Simulation summary

[DFT-r2SCAN] AlB3P4 in P-43m, cubic (remark: doubtful): ε∞ (isotropic average) = 9.142, long-wavelength refractive index n∞ averaged over polarisation directions = 3.023
[PBE+D3(BJ)] rock-salt LaAs in Fm-3m, cubic: density of states N(E) averaged over approximately EF ± 0.4 eV = 0.160 states/eV per atom